According to r2SCAN meta-GGA, Mg2V4O9 in C2/c, #15 has a bulk modulus of 200 GPa.
According to r2SCAN meta-GGA, IrSb2 in P21/c, #14 has a bulk modulus of 129 GPa.
At the r2SCAN meta-GGA level, La3GdO in Pm-3m shows a bulk modulus of 48 GPa.
At the r2SCAN meta-GGA level, Ti2VO4 in Imma, #74 shows a bulk modulus of 191 GPa.